Calculated properties

* a-In–Ga–Zn–O with cation ratio In:Ga:Zn = 1:1:4, In atom (bonded to 6 O; to 5 O without the defect; 3.09 Å from the defect) at an O vacancy (charge +2; the missing O was bonded to 1 Ga and 3 Zn; nearest metals Ga at 1.8 Å, Zn at 2.0 Å, Zn at 2.3 Å, Zn at 2.5 Å and Ga at 2.9 Å): LAK on r2SCAN geometries (remark: such values missed their lab check, which had only other elements; a learned potential made the glass) ¹¹⁵In quadrupolar coupling constant C_Q 281 MHz
* zirconium disilicide (ZrSi2) (#63), freestanding nanowire (growth direction [100], diameter 0.83 nm), 12 atoms per repeat, as Zr4Si8, 300 K, current along the wire: PBEsol on rescaled r2SCAN geometries (remark: not checked against measurements; partly reconstructed from the ideal cut) ballistic conductance Gb with EF shifted by -0.2 eV 1.87 G₀, ballistic conductance Gb with EF shifted by -0.1 eV 2.05 G₀, ballistic conductance Gb with EF shifted by +0.1 eV 2.25 G₀, ballistic conductance Gb with EF shifted by +0.2 eV 3.17 G₀
* otherwise clean InP(110), reaction SiH3* → SiH2* + H* (decomposition of an adsorbed fragment; the group's H moves to a surface P atom that is three or more bonds from its site, and its Si atom bonds to a surface In atom that is two bonds from its site) at two bonded surface atoms (In-SiH3 and P-H), 1.47 nm² cell: ωB97M-V//r2SCAN+rVV10 (remark: r2SCAN+rVV10 missed its lab check on barriers) activation energy 1.97 eV, ΔE‡_rev 1.21 eV
* clean gold (111) surface, ordered monolayer of the alkyne C14H26 (R-C≡CH → RCC* + ½ H2, R = dodecyl), 4.58 molecules per nm², 1 per cell: rev-vdW-DF2 (remark: this kind of calculation missed its lab check; such tilts were far too large; without the herringbone reconstruction) chain tilt angle from the surface normal 40 degrees
* monoclinic hafnium oxide, substitutional strontium on the hafnium site, charge -1, spin 1/2, about C1 symmetry, nucleus: Sr with 7 O at 2.28 to 2.48 Å, part of the defect, 2.38 Å from the atom with the most spin: PBEsol on HSE06 geometries (remark: this charge is never the stable one) CQ(⁸⁷Sr) 74.6 MHz, local spin population from Voronoi analysis 0.018 electrons
* α-quartz SiO2 (P3221), interstitial B, net spin 0 μB at charge +3 and 1 μB at charge +2: HSE06 (remark: one charge is never the lowest (negative U); an unsure charge correction; the carrier changes its orbital on the way; one vibration describes it poorly; from an extrapolated curve; such barriers missed their lab check, and real ones can be far lower) Marcus barrier for electron capture in charge state +3 0.06 eV, ΔEb for h⁺ capture (Marcus), initial charge state +2 0.00 eV
* wurtzite Al0.75Sc0.25N with substitutional Be (2.08% of cations) and substitutional O (2.08% of anions), stress-free, one quasi-random Al35Sc12BeN47O cell, lowest unconstrained path found for polarization reversal in 48 formula units: r2SCAN+rVV10 (remark: not checked against measurements) energy barrier to polarisation reversal, ΔEb 66.9 meV per formula unit
* Ti-for-Ga substitution at the (21-30) 180° domain wall of wurtzite-structure GaN, an IDB* with a kink every 2½ cells, whose step moves those kinks, charge +1, one defect per 87 Å² of wall: r2SCAN on r2SCAN+rVV10 geometries (remark: not checked against measurements) Eb of the pristine domain wall (same wall area) 1.135 eV
* breaking of the Ti-O bond by HF(aq) in titanium silicate modeled as the cluster TiF3-OSi(OH)3, 3 further explicit waters, etchant at 1 mol/L, a path on which the metal first binds the new group: r2SCAN-D4/SMD//B3LYP-D4 (remark: this method missed its lab check; includes the metal's uptake of water; the metal may hold too few waters; forms with a further bridge, which can be much lower, were left out) free energy of the pre-reaction complex with respect to the isolated reactants at 25 °C -41.5 kJ/mol, Gibbs energy of activation for TS1 measured from the separated reactants (Ti-F formation and H transfer, 25 °C) -11.3 kJ/mol, ΔG(INT1) at 25 °C relative to separated reactants (scissile bond intact, incoming non-water ligand coordinated to the metal) -47.2 kJ/mol, Gibbs energy of the 2nd intermediate with respect to the infinitely separated reactants at 25 °C (bond retained, new group other than water coordinated to the metal) -55.4 kJ/mol, ΔG(TS3, Ti–O cleavage) vs. separated reactants at 25 °C -19.3 kJ/mol, free energy of the product complex with respect to the isolated reactants at 25 °C -50.6 kJ/mol
* the gas-phase ion-pair formation e⁻ + AsMe2(OiPr) → AsMe2⁻ + OiPr⁺ (rearranged) + e⁻: B2GP-PLYP-D3(BJ)//ωB97X-D3(BJ) (remark: not checked against measurements) reaction threshold energy from thermochemistry at 0 K 8.16 eV
* the (10-10) surface of wurtzite (P63mc) ZnO, with water at a chemical potential of -1.0 eV from a free molecule's energy at 0 K, lowest termination found: r2SCAN+rVV10 (remark: not checked against measurements) water surface coverage 6.0 H2O per nm²
* Al(CH3)I2 adsorbed on Al/Cu-terminated θ-CuAl2(101): r2SCAN+rVV10//rev-vdW-DF2 (remark: the same calculation in rev-vdW-DF2 missed its lab check on binding energies; some starts fell apart, so it may be short-lived) free energy of adsorption with harmonic vibrational contributions at 200 °C and 10 Pa -0.52 eV, free energy of adsorption with harmonic vibrational contributions at 300 °C and 10 Pa -0.25 eV, free energy of adsorption with harmonic vibrational contributions at 400 °C and 10 Pa 0.01 eV